Calculated properties

Task: estimate the ωB97M-V/C-PCM//B3LYP-D4 result for OH⁻-induced splitting of Si(OH)<sub>2</sub>F-OSi(OH)<sub>3</sub> (SiO<sub>2</sub> model cluster) at its Si–O bond under aqueous conditions (2 further explicit waters, etchant at 1 mol/L, an alternative to the lowest path found, associative path) (remark: this method missed its lab check).
Answer: effective activation Gibbs energy at 25 °C (maximum rise above the lowest preceding minimum, reactants included) 44.9 kJ mol⁻¹

Task: estimate the HISS result for the fluorine-on-oxygen substitutional defect in InGaZnO<sub>4</sub> (amorphous, low density, 4.75 g/cm³) (at an O site originally bonded to Ga at 1.86 Å, Ga at 1.89 Å, In at 2.23 Å) (remark: a learned potential made the glass; not checked against measurements; one site in one model).
Answer: (+/−) thermodynamic transition level below the conduction band edge -0.18 eV

Task: estimate the transition-state theory on optB88-vdW//r2SCAN+rVV10 result for the reaction N-H* + Mo(MeCp)(CO)2(NO) → N-Mo(CO)2(NO)* + MeCpH (Mo(MeCp)(CO)2(NO) = dicarbonyl(methylcyclopentadienyl)(nitrosyl)molybdenum) at a full inhibitor layer of acetylacetone (enol) (bound by Hacac + NH2* → C5H7O2* + NH3; 3.4 per nm²), less one molecule per cell, on a-Si<sub>3</sub>N<sub>4</sub> with an areal density of 4.3 per nm² for NH<sub>2</sub> and 4.3 per nm² for NH (1.16 nm² cell, gas at 10 Pa) (remark: not checked against measurements; an unconfirmed saddle; its edge-sharing tetrahedra may be unusually reactive; one patch of a glass that a learned potential made; the separated products may be too high; the slab has a lower form; with estimated vibrations).
Answer: log10 of the net turnover frequency in s⁻¹ at 150 °C, neglecting competing reactions -19.5, log10 of the net turnover frequency in s⁻¹ at 250 °C, neglecting competing reactions -16.2 and log10 of the net turnover frequency in s⁻¹ at 350 °C, neglecting competing reactions -14.0

Q: What does ωB97M-V/C-PCM//B3LYP-D4 give for the aqueous oxidation of the Si-Si bond of SiHF-Si on an edge of a ten-atom cage cut from silicon and capped with H, as on a (100) face (a cluster model of silicon) by peracetic acid (3 further explicit waters, etchant at 1 mol/L, multistep oxidation) (remark: this method missed its lab check; a structure keeps a stray imaginary mode)?
A: The effective activation Gibbs energy at 25 °C (maximum rise above the lowest preceding minimum, reactants included) is 86.8 kJ mol⁻¹ and the log10 of the per-bond transition state theory rate in s⁻¹ at 25 °C in 1 M etchant is -2.4.

Q: What does RPBE//rev-vdW-DF2 give for the reaction ring-C6* → chain-C6* on Co/Si-terminated CoSi(100) (chain-C6: a chain of bare carbon atoms, ring-C6: a ring of bare carbon atoms) (remark: the surface itself rearranges; the barrier may be too low, as DFT didn't follow the whole path)?
A: The E<sub>a</sub> from the adsorbed reactant is 0.55 eV.

Task: estimate the rev-vdW-DF2//r2SCAN+rVV10 result for the reaction [C8H11O2Si]* + Ru(tmm)(CO)3 → [C8H11O2Si]Ru(tmm)(CO)2* + CO (Ru(tmm)(CO)3 = tricarbonyl(trimethylenemethane)ruthenium) at a full inhibitor layer of trimethoxy(phenyl)silane (bound by SiPh(OMe)3 + H* → SiC8H11O2* + CH4O; 2.1 per nm²), less one molecule per cell, on amorphous SiO2 with 4.1 OH per nm² (1.45 nm² cell) (remark: not checked against measurements; one patch of a glass that a learned potential made; the reference layer relaxed to a lower form; the slab has a lower form).
Answer: reaction energy from the separated reactants to the adsorbed products 1.42 eV

Task: estimate the optB88-vdW//rev-vdW-DF2 result for Al(CH<sub>3</sub>)Cl<sub>2</sub>(ads) on Rh(111) (remark: the same calculation in rev-vdW-DF2 missed its lab check).
Answer: adsorbate binding energy (negative = attractive) -2.06 eV and formation energy relative to Al(s), CH<sub>4</sub>(g), HCl(g) and H<sub>2</sub>(g) -3.84 eV

Task: estimate the RPBE on rescaled r2SCAN geometries result for a suspended (110)-oriented film, 1.78 nm in thickness, of cubic Mo (Im-3m) (8 atomic layers, with 7.1 H atoms/nm² adsorbed in an ordered layer on the top face).
Answer: electronic density of states D(E<sub>F</sub>) per atom of the conducting material 0.805 states/(eV atom)

Q: What does detailed balance with unit sticking on optB88-vdW//rev-vdW-DF2 give for CH3CCH adsorbed on Al-terminated Al3Ta(110) (remark: the same calculation in rev-vdW-DF2 missed its lab check on binding energies)?
A: The lg(k<sub>des</sub>/s⁻¹) at T = 200 °C is 0.2, the lg(k<sub>des</sub>/s⁻¹) at T = 300 °C is 3.1 and the lg(k<sub>des</sub>/s⁻¹) at T = 400 °C is 5.2.

Q: What does r2SCAN-D4/SMD//B3LYP-D4 give for H<sub>3</sub>O⁺-mediated Si–N hydrolysis in the SiN_x cluster model Si(NH<sub>2</sub>)<sub>3</sub>-NHSiF<sub>3</sub> in aqueous acid (3 further explicit waters, etchant at 1 mol/L, associative path) (remark: this method missed its lab check)?
A: The fourth transition-state free energy with respect to infinitely separated reactants (3 hydrogen transfers, 25 °C) is -39.0 kJ mol⁻¹, the G<sub>rel</sub> of the 4th intermediate (adduct, 25 °C, separated reactants as reference) is -109.7 kJ mol⁻¹, the Gibbs energy of the fifth transition state relative to the separated reactants (Si-N breaks and H transfer, 25 °C) is -10.2 kJ/mol and the Gibbs free energy change from the separated reactants to the product complex at 25 °C is -110.4 kJ mol⁻¹.

Q: What does B3LYP-D4/C-PCM give for the aqueous cleavage of the Ge-Ge bond of GeH(GeH3)(OH)-GeH3 (a cluster model of germanium) by water (3 further explicit waters, in pure water, direct path with no adduct) (remark: this method missed its lab check; ωB97M-V's barriers for Ge and SiGe are far above those from measured etch rates)?
A: The ΔG(lower → upper point) at T = 25 °C using the barrier-determining pair from ωB97M-V is 146.8 kJ mol⁻¹.

Q: What does transition-state theory on ωB97M-V//r2SCAN+rVV10 give for the reaction O-H* + Hf(OtBu)4 → O-Hf(OtBu)3* + tBuOH (Hf(OtBu)4 = tetrakis(tert-butoxo)hafnium) on hydroxylated monoclinic ZrO2(-111), with 4.5 bridging OH per nm² (1.33 nm² cell, gas at 10 Pa) (remark: r2SCAN+rVV10 missed its lab check on sticking probabilities; includes a rearrangement of the surface)?
A: The log10 of the net turnover frequency in s⁻¹ at 150 °C, neglecting competing reactions is 4.1, the log10 of the net turnover frequency in s⁻¹ at 250 °C, neglecting competing reactions is 4.0, the log10 of the net turnover frequency in s⁻¹ at 350 °C, neglecting competing reactions is 4.0 and the log10 of the net turnover frequency in s⁻¹ at 450 °C, neglecting competing reactions is 4.0.

Task: estimate the TASK on r2SCAN geometries result for Bi-doped 3C-SiC (F-43m, 7.6×10²⁰ cm⁻³, 1.56% of C sites substituted) (periodic array of neutral dopants, at the undoped r2SCAN lattice, no spin-orbit coupling) (remark: not checked against measurements).
Answer: shift of the lowest split CBM level upon doping -0.452 eV, fraction of conduction-band-edge spectral weight in the lowest of the split levels 31 %, energy shift on doping of the second-lowest component of the split conduction band minimum 0.056 eV and spectral weight of the second-lowest level of the split conduction band edge 65 %

Task: estimate the r2SCAN+rVV10 result for Si(100)-(2×1) with one OH and one H on each dimer (OH all on the same side of the row) and adsorbed B<sub>2</sub>H<sub>6</sub> (coverage 0.85 per nm², intact) (remark: not checked against measurements).
Answer: electronic adsorption energy ΔE<sub>ads</sub>, exothermic negative -0.25 eV

Task: estimate the scalar-relativistic LDA result for a single gas-phase pair of neutral Be and Ar atoms (lowest electronic state found, relative to the separate atoms) (remark: not checked against measurements).
Answer: interatomic potential at 1.3 Å 7.845 eV, interatomic potential at 1.4 Å 5.308 eV, interatomic potential at 1.5 Å 3.700 eV, interatomic potential at 1.6 Å 2.665 eV, interatomic potential at 1.8 Å 1.504 eV and interatomic potential at 2 Å 0.896 eV

Q: What does transition-state theory on HSE06-D3(BJ)//r2SCAN+rVV10 give for the etch step *OH + *OH → *O + H2O(g) (H2O forming from OH and a neighbouring OH; once the site has reacted with 2 HF) on clean SrO-terminated (001) surface of tetragonal SrTiO<sub>3</sub> (1.21 nm² cell) (remark: not checked against measurements; the initial surface may have a lower form; the products lie above the transition state)?
A: The decimal logarithm of the rate constant for surmounting the barrier (s⁻¹) at T = 25 °C is -2.1, the decimal logarithm of the rate constant for surmounting the barrier (s⁻¹) at T = 250 °C is 5.0 and the decimal logarithm of the rate constant for surmounting the barrier (s⁻¹) at T = 600 °C is 8.8.

Q: What does transition-state theory on ωB97M-V//r2SCAN+rVV10 give for the reaction OH* + aniline → NHPh* + H2O on amorphous Si2N2O with 1.7 NH2, 3.4 OH and 3.4 NH per nm² (1.18 nm² cell, gas at 10 Pa) (remark: r2SCAN+rVV10 missed its lab check on sticking probabilities; its edge-sharing tetrahedra may be unusually reactive; one patch of a glass that a learned potential made; the slab has a lower form; with estimated vibrations)?
A: The log10 of the net turnover frequency in s⁻¹ at 150 °C, neglecting competing reactions is -12.2, the log10 of the net turnover frequency in s⁻¹ at 250 °C, neglecting competing reactions is -10.1, the log10 of the net turnover frequency in s⁻¹ at 350 °C, neglecting competing reactions is -8.6 and the log10 of the net turnover frequency in s⁻¹ at 450 °C, neglecting competing reactions is -7.5.

Task: estimate the ωB97X-D3(BJ) result for the reactant complex of the gas-phase silylation MoCl4 + Si2H6 → Mo(SiH3)Cl3 + SiH3Cl (triplet).
Answer: Mo-Cl internuclear distance for the bond broken in going from reactants to products 2.25 Å, Mayer bond order (MBO) of the Mo–Cl bond cleaved during the reaction 1.07, d(Si–Si) of the breaking bond 2.33 Å, Mayer BO for the Si-Si bond that undergoes cleavage 0.92, r(Mo–Si) for the bond made in the reaction 3.19 Å and Mayer bond order of the Mo–Si bond formed in the reaction 0.18

Task: estimate the rev-vdW-DF2 result for C<sub>2</sub>H<sub>2</sub>(ads) → CHC(ads) + H(ads) on Ti<sub>5</sub>Si<sub>3</sub>(0001) with mixed Si/Ti termination (remark: this method missed its lab check; the program warned about an electronic state; the barrier may be too low, as DFT didn't follow the whole path).
Answer: E<sub>a</sub> from the adsorbed reactant 1.06 eV and transition-state energy relative to the gas-phase reactant -3.31 eV

Q: What does PBEsol on rescaled r2SCAN geometries give for one C atom captured by the Ru monovacancy in cubic Ru-Al compound RuAl (Pm-3m) (C next to 2 Al and 3 Ru, including the vacancy's formation, C taken from diamond, removed Ru referred to the pure element) (remark: not checked against measurements; a site further from the vacancy may bind it more)?
A: The dissolution energy neglecting zero-point vibrations is 3.04 eV.

Task: estimate the r²SCAN result for a-SiO<sub>2</sub>/a-InGaZnO<sub>4</sub> interface with a nearby oxygen vacancy (6.3 Å into the amorphous InGaZnO4 from interface 2, total charge 0, reaction: the O vacancy + H2 → 2 H on its cations) (remark: one path at one site in one model; not checked against measurements).
Answer: apparent activation energy relative to the separated neutral site and gas-phase H<sub>2</sub> 1.24 eV

Task: estimate the transition-state theory on r2SCAN+rVV10 result for tetrakis(tert-butoxo)hafnium adsorbed on a full inhibitor layer of 3-hexyne (bound by hexyne → C6H9* + ½ H2; 3.2 per nm²) on bare Ru(0001) (1.57 nm² cell, gas at 10 Pa) (remark: not checked against measurements; with estimated vibrations).
Answer: log₁₀ of the equilibrium fractional surface coverage of the undissociated molecule at 250 °C, reactions excluded -8.1

Q: What does HSE06 give for an O vacancy filled by one H in amorphous In-Ga-Zn oxide, In:Ga:Zn atomic ratio 5:1:6 (mean over sites, Fermi level at the conduction band minimum, against ½O2 and ½H2) (remark: a learned potential made the glass; not checked against measurements; some of its traps are shallow in r2SCAN, and may ionise in a larger cell)?
A: The energy required to form the defect in charge state -1 is 4.65 eV.

Q: What does ωB97M-V//ωB97X-D3(BJ) give for the gas-phase dissociation ZnCl2(NMe3)⁺ (in loosely held pieces) → ZnCl(NMe3) + Cl⁺ (remark: not checked against measurements)?
A: The fragmentation energy at 0 K is 9.20 eV.